Computed values

amorphous oxide with a metal composition of In:Ga:Zn = 10:1:1, In atom (bonded to 6 O; 2.63 Å from the defect) at interstitial H (charge -1; as a hydroxyl; nearest metals In at 2.6 Å, In at 2.6 Å, In at 2.7 Å, In at 2.8 Å and In at 3.1 Å) by HSE06 on r2SCAN geometries (remark: such values missed their lab check, which had only other elements; a learned potential made the glass; it may ionize in a larger cell; metals trap two of the electrons, and in HSE06 such forms are almost never as stable as charge +1; the sign means little, as η is near 1) → ¹¹⁵In quadrupolar coupling constant C_Q 126 MHz